Calculated properties

solid CuGa2(C5H10O2)2(tBu)4 (C5H10O2 has SMILES CC(C)(C[O-])C[O-]), molecular crystal, space group P-1, 3 formula units per primitive cell, an ordered model of a disordered crystal / rev-vdW-DF2 / mass per unit volume 1.333 g/cc
reaction Ir(acac)(cod)(g) + SiH2Cl2(g) → Ir(SiHCl2)(cod)(g) + Hacac(g), Hacac: acetylacetone (enol), acac: acetylacetonate, cod: 1,5-cyclooctadiene / transition-state theory with Eckart tunneling on PBE0-D3(BJ)//ωB97X-D3(BJ) (remark: not checked against measurements) / log10 k at 100 °C (high-pressure limit, k in cm³ molecule⁻¹ s⁻¹) -20.2 / log10 k at 200 °C (high-pressure limit, k in cm³ molecule⁻¹ s⁻¹) -18.1 / log10 k at 300 °C (high-pressure limit, k in cm³ molecule⁻¹ s⁻¹) -17.4 / log10 k at 400 °C (high-pressure limit, k in cm³ molecule⁻¹ s⁻¹) -17.0
bare NiAl(110), ordered monolayer of the carboxylic acid C9H18O2 (R-COOH → RCOO* + ½ H2, R = octyl), 3.46 molecules per nm², 2 per cell / BEEF-vdW on rev-vdW-DF2 geometries (remark: not checked against measurements) / monolayer formation energy per molecule from the uncoated substrate and the vapor (negative values favorable) -1.89 eV / substrate workfunction (WF) before SAM deposition 4.89 eV
a-Al2O3 functionalized with OH at 7.2 groups/nm², O atom (bonded to C and Si; one of 3 alike) of intact adsorbed Si(OEt)4, coverage 0.45 per nm² / HSE06 ΔSCF on r2SCAN+rVV10 geometries (remark: its lab check passed, but had no case like this; one small patch, and a learned potential made the glass; the surface is metastable, as it has a lower form) / EB(O 1s) (adsorbate-free surface E_vac = 0, calibrated to one experimental line) 537.99 eV / O 1s binding energy shift relative to the substrate peak 2.00 eV
dimerized Si0.5Ge0.5(100) (2×1) precovered with one H per dimer atom and loaded with an additional 3.3 HCl per nm², recoil ejection of H from the surface, kick along the outward normal to the H atom, which has 1 H-Ge bond to the surface and lies 2.10 Å below the highest atom, 1.22 nm² cell at 0 K / PBEsol on r2SCAN geometries (remark: not checked against measurements) / unrelaxed binding energy of H (cost of removal as a neutral atom, all atoms fixed) 3.18 eV
the aqueous conversion of [Ce(C7H3NO4)(H2O)6]⁺ (capped square antiprismatic, doublet, ligand bound by 2 carboxyl O and 1 ring N) to [Ce(C7H3NO4)(H2O)4]⁺ (capped trigonal prismatic, doublet, ligand bound by 2 carboxyl O and 1 ring N), balanced by liquid water; ligand, in any protonation state: dipicolinate / r2SCAN-D4/SMD//B3LYP-D4 with no outer waters (remark: not checked against measurements; Ce's f orbital was held fixed, which can move it by several kJ/mol) / standard ΔG at 25 °C 15.2 kJ mol⁻¹
polar Pca2₁ orthorhombic ZrO2, (101) film at +3% biaxial strain / r2SCAN+rVV10 / average bond distance of Zr to its bonded neighbors 2.156 Å
monoclinic HfO2, Nb_Hf, charge 0, spin 1/2, about C1 symmetry, nucleus: Hf with 7 O at 2.05 to 2.25 Å, 3.45 Å from the atom with the most spin / DD-PBE0 on HSE06 geometries (remark: hardly checked against measurements for such a metal; the isotropic part lacks core polarization) / isotropic hyperfine coupling constant of ¹⁷⁷Hf 5.60 MHz / dipolar ¹⁷⁷Hf hyperfine coupling constant T (A∥ = a_iso + 2T) -0.15 MHz
bare Si(100), with buckled dimers (p(2×2)), O atom (bonded to H and C) of intact adsorbed phenol, coverage 0.85 per nm² / r2SCAN ΔSCF on r2SCAN+rVV10 geometries / EB(O 1s) (adsorbate-free surface E_vac = 0, calibrated to one experimental line) 538.36 eV
In-Ga-Zn oxide (amorphous, 3:2:1 metal atomic ratio), Ga atom (neighbours O at 1.85, 1.91, 2.04 and 2.09 Å; H at 1.62 Å; nearest metal In at 3.07 Å; 1.62 Å from the defect) at an O vacancy holding one H (charge -1; as H on metal; the missing O was bonded to 2 In and 1 Ga; nearest metals Ga at 1.9 Å, In at 2.3 Å, In at 2.3 Å, In at 3.3 Å and In at 3.5 Å) / r2SCAN ΔSCF (remark: not checked against measurements; a learned potential made the glass; it may ionize in a larger cell; metals trap two of the electrons, and in HSE06 such forms are almost never as stable as charge +1; without the cell's charged background, about 0.2 eV higher per unit of positive charge) / Ga 2p XPS binding energy shift vs. the mean over Ga atoms in the defect-free film -0.22 eV
N diffusion along the coincidence interface of Ru(0001) with Ta-terminated WC-type TaN(0001), matched at 16:13 surface cells, rotated by 13.9°, TaN strained by 2.2% and 2.2% / DFT (PBEsol) (remark: the same calculation in r2SCAN missed its lab check; an idealized interface) / nitrogen interstitial migration energy in the [2-1-10] direction 2.56 eV / nitrogen interstitial migration energy in the [01-10] direction 2.56 eV
In-Ga-Zn oxide (amorphous, 10:1:1 metal atomic ratio), In atom (bonded to 5 O; 2.97 Å from the defect) at an O vacancy (charge +2; the missing O was bonded to 4 In; nearest metals In at 2.1 Å, In at 2.2 Å, In at 2.5 Å, In at 2.7 Å and In at 3.0 Å) / DFT (r2SCAN) (remark: such values missed their lab check, which had only other elements; a learned potential made the glass; includes a lasting rearrangement of the glass) / QCC C_Q for In-115 259 MHz / EFG asymmetry parameter η 0.86
α-cristobalite SiO2(101) with 4.9 single silanols per nm², then modified (added HF: 3.7 per nm²), recoil ejection of HF from the surface, kick along the outward normal to the group HF as a whole, which has no covalent bonds to the surface and whose F lies 0.45 Å below the highest atom, 1.63 nm² cell at 0 K, one trajectory after a recoil of 1.359 eV, the departing fragment being the kicked atoms with any ligands that hung on them, less any that have broken away / r2SCAN molecular dynamics (remark: may be off, as the trajectory didn't conserve energy well) / out-of-plane kinetic energy of the departing fragment at 130.3 fs 0.24 eV / out-of-plane kinetic energy of the departing fragment at 164.8 fs 0.21 eV / out-of-plane kinetic energy of the departing fragment at 205.3 fs 0.10 eV / out-of-plane kinetic energy of the departing fragment at 328.3 fs 0.01 eV
InGaZnO4 (amorphous, surface OH: 6.9 nm⁻²), band of the rock of SiH2 bonded to two O (mixed with the bend of OH bonded to Ga and Si; one mode per cell) at the reacting site after the step O-SiH2(NHtBu)* + H2O → O-SiH2(OH)* + tBuNH2 (earlier: SiH2(NHtBu)2 binds at O-H and loses NHtBu as tBuNH2), 1.2 nm² cell / rev-vdW-DF2 (remark: such values missed their lab check in r2SCAN+rVV10; one small patch, and a learned potential made the glass; the product may have lower forms) / harm. freq. 648 cm^-1
C on O's site near the interface of amorphous Al2O3 on amorphous InGaZn4O7, 0.3 Å into the amorphous Al2O3 from interface 1 / HISS (remark: one site in one model; a metastable level in HSE06; the same calculation in HSE06 missed its lab check) / defect level (+1/0) above EV of a-InGaZn4O7 2.70 eV
thermal ALD of Ni on the Ni(111) surface from alternating pulses of Ni(CH2CHCH2)2 and 1,3-cyclohexadiene (CHD), doses: 10 Pa for 2 s then 100 Pa for 10 s, with 5 s purges, chd: 1,3-cyclohexadiene / a mean-field microkinetic model on rev-vdW-DF2 (worse than guessing on published processes) (remark: this model missed its lab check; the model has no sink for the precursor's carbon, so any that stays limits growth; no growth of Ni, with solid C favoured; that may be false, as this functional puts deposition too far uphill; the cycles swing, perhaps falsely, and their mean is taken) / net Ni loading per cycle at T = 300 °C 0.018 atoms/nm²
HfO4Zr in Pc, no. 7, C_O-H_i associate, on the O site with 2 Hf + 1 Zr neighbours at a mean 2.11 Å, net spin 1 μB at charge +2 and 0 μB at charge +1, in a metastable form at charge +1 / DD-r2SCAN (remark: it has rearranged away from the named sites; one charge is never the lowest (negative U); the host also self-traps holes; such values missed their lab check) / free-to-bound emission linewidth at 0 K (hole capture in charge state +1) 0.55 eV
cubic CTi in Fm-3m, no. 225, solute Nb atoms, rich limits set by the pure elements or spontaneous vacancies, ignoring other compounds / optB86b-vdW on r2SCAN geometries (remark: not checked against measurements) / activation energy for interstitial diffusion at equilibrium under Ti-rich conditions, referenced to the most stable site 11.47 eV / activation energy for interstitial diffusion at equilibrium under C-rich conditions, referenced to the most stable site 12.33 eV
cubic Cu in Fm-3m, no. 225, Ir_Cu + C_i defect complex, 108-site supercell, 3.16 Å apart, sharing 3 host neighbours, C beside 6 Cu / PBEsol on rescaled r2SCAN geometries (remark: not checked against measurements) / binding energy (positive for attraction) -0.099 eV
wurtzite GaN, Ca_Ga-Si_Ga associate, charge +1, spin 1/2, about C1 symmetry, nucleus: Ga with 4 N at 1.93 to 1.96 Å, 1.96 Å from the atom with the most spin / hybrid DFT (HSE06) (remark: the isotropic part lacks core polarization) / gallium-69 contact hyperfine constant -97.5 MHz / axial hyperfine coupling constant b of ⁶⁹Ga (with A∥ = a + 2b) 1.40 MHz
near-interface C_O in a-SiO2/a-InGaZnO4 (model 2), 3.7 Å into the amorphous InGaZnO4 from interface 1 / hybrid DFT (HSE06) (remark: one site in one model; one charge is only metastable; the glass itself may hold the carrier; includes a wider rearrangement of the stack; an unsure charge correction; this method missed its lab check) / defect level (+6/+4) above EV of a-InGaZnO4 3.36 eV
tetragonal N5Ta4 in I4/m, no. 87, Fe_N, the lowest of the inequivalent sites / DFT (r2SCAN) / q_Bader(Fe) 0.42 e / atomic magnetic moment of iron 2.65 μB / relaxation volume 1.6 Å^3 / d_min(Fe-N) 2.21 Å / d_min(Fe-Ta) 2.70 Å
wurtzite ZnO in P63mc, Li on Zn's site next to Na on Zn's site, in its lowest form at each charge / HSEsol (remark: not checked against measurements) / lowest of the three principal elastic dipole components, charge -1, Fermi level pinned to the VBM (positive = lattice dilation) 1.8 eV / middle eigenvalue of the elastic dipole tensor, charge state -1, EF at the valence band maximum (positive for lattice expansion) 3.0 eV / maximum eigenvalue of the elastic dipole tensor Pij for q = -1 and EF = E_VBM (positive = expansive) 3.5 eV
β-Si3N4 in P63/m, Si on N's site next to interstitial H, on the N site with 3 Si neighbours at a mean 1.73 Å, net spin 0 μB at charge +2 and 1 μB at charge +1, in a metastable form at charge +1 / DFT (r2SCAN) (remark: one charge is never the lowest (negative U); the pair isn't bound at some charges; such values missed their lab check) / lattice relaxation energy in charge state +2, starting from the relaxed structure of charge state +1 1.45 eV / Huang-Rhys parameter for charge state +2, from the relaxed geometry of charge state +1 21 / effective phonon frequency ħΩ for charge state +2 in the +2/+1 configuration coordinate diagram 65 meV / lattice relaxation energy in charge state +1, starting from the relaxed structure of charge state +2 1.05 eV / Huang-Rhys parameter for charge state +1, from the relaxed geometry of charge state +2 24 / effective phonon frequency ħΩ for charge state +1 in the +2/+1 configuration coordinate diagram 38 meV